Calculated properties

r2SCAN meta-GGA run on PdPtCuIn (I-4m2) finished: absorption cross section per unit volume of a small sphere in water from 400 to 700 nm = 21 μm²/μm³, absorption cross section per unit volume of a small sphere in water from 700 to 1350 nm = 5.4 μm²/μm³
r2SCAN meta-GGA run on Y2CuIn (No. 123) finished: absorption cross section per unit volume of a small sphere in water from 400 to 700 nm = 16 μm²/μm³, absorption cross section per unit volume of a small sphere in water from 700 to 1350 nm = 6.1 μm²/μm³
r2SCAN meta-GGA run on HfTi2P (Cmcm) finished: absorption cross section per unit volume of a small sphere in water from 400 to 700 nm = 13 μm²/μm³, absorption cross section per unit volume of a small sphere in water from 700 to 1350 nm = 4.9 μm²/μm³
r2SCAN meta-GGA run on Ti5RuIr4 (P4/mmm) finished: absorption cross section per unit volume of a small sphere in water from 400 to 700 nm = 8.3 μm²/μm³, absorption cross section per unit volume of a small sphere in water from 700 to 1350 nm = 6.9 μm²/μm³